Calculated properties

Ge2S5 (P-1, #2) / r2SCAN+rVV10 / E_f: -0.28 eV atom⁻¹